[ωB97X-D3(BJ)] formation of IrH(CH₂CHCH₂)Cl(CO)₂ from Ir(CH₂CHCH₂)(CO)₂ and HCl by gas-phase oxidative addition: activation entropy at 298 K and 1 bar (from separated reactants, singlet path) = -145.2 J/(mol K), zero-point contribution to the activation enthalpy (from separated reactants, singlet path) = 1.6 kJ/mol
[ωB97X-D3(BJ)] gas-phase ligand-exchange reaction SiH₃N(CH₃)₂ + SiH₂I₂ → SiH₃I + SiH₂IN(CH₃)₂: activation entropy at 298 K and 1 bar (from separated reactants, singlet path) = -196.8 J/(mol K), zero-point contribution to the activation enthalpy (from separated reactants, singlet path) = 10.8 kJ/mol
[ωB97X-D3(BJ)] formation of V(SiH₃)(OH)Cl₃ from VOCl₃ and SiH₄ via gas-phase addition: activation entropy at 298 K and 1 bar (from separated reactants, singlet path) = -146.9 J/(mol K), zero-point contribution to the activation enthalpy (from separated reactants, singlet path) = 1.5 kJ/mol
[ωB97X-D3(BJ)] the gas-phase reaction HfI4 + SiH3OH → Hf(OSiH3)I3 + HI, second reactant: a molecular model of a lone silanol, in its smallest model; surface modeled: silica: activation entropy at 298 K and 1 bar (from separated reactants, singlet path) = -157.1 J/(mol K), zero-point contribution to the activation enthalpy (from separated reactants, singlet path) = -11.2 kJ/mol